1. SrRuO3 in Pnma, +3.38% shear strain between [010] and [100]: GGA-PBEsol strain energy per atom 2.448 meV per atom, τ 1.709 GPa
2. ZrTaRu2 in P4/mmm, +2.4% uniaxial strain along [100]: PET-OMat-S (machine-learned potential) strain energy per atom 2.662 meV per atom, σ (uniaxial, tension positive) 1.851 GPa
3. alpha-Ta2C in P-3m1, +1.12% shear strain between [1-100] and [0001]: LDA strain energy per atom 0.685 meV per atom, τ 1.406 GPa
4. Mo3V2W2 in C2/m, no. 12, -0.75% biaxial strain in the (001) plane: PET-OMAD-S (machine-learned potential) strain energy per atom 2.083 meV per atom, mean in-plane stress (negative in compression) -3.001 GPa